Simulation summary

Q: What does r2SCAN+rVV10 give for the reaction Hf-O + H2 → Hf-H + H-O of one molecule with one Hf-O bond in vitreous HfAl₂O₅ (at one 2.09 Å bond picked for a low transition state, with the attacked Hf bonded to 6 O, and the leaving O to 2 Al and 1 Hf at angles of 99° and 111° to the bond, before the molecule comes) (remark: a learned potential made the glass)?
A: The Bader charge on the attacked Hf atom is 2.68 e and the atoms-in-molecules (AIM) net charge of the leaving oxygen is -1.54 e.

Task: estimate the r2SCAN+rVV10 result for the reaction Hf-O + CH3OH → Hf-OCH3 + H-O of one molecule with one Hf-O bond in vitreous HfSiO₄ (at one 2.02 Å bond picked as typical, with the attacked Hf bonded to 6 O, and the leaving O to 3 Hf at angles of 113° and 147° to the bond, in the product) (remark: a learned potential made the glass; other bonds change too; the attacked bond doesn't fully break).
Answer: Bader charge on the attacked Hf atom 2.64 e, atoms-in-molecules (AIM) net charge of the leaving oxygen -1.35 e, QTAIM charge of the molecule's O atom -1.21 e and AIM charge on the hydrogen atom being transferred 0.64 e